First-principles data

At the rev-vdW-DF2 level, a single Co adatom on Si(111), with one Cl on each top Si atom (remark: the same calculation in r2SCAN+rVV10 missed its lab check on barriers; the adatom is metastable, as it's lower once it enters or rearranges the surface; it may sink or react before it hops; it lies within the top layers, so is no ordinary adatom) shows an E_d (hopping, easiest direction) of 0.917 eV.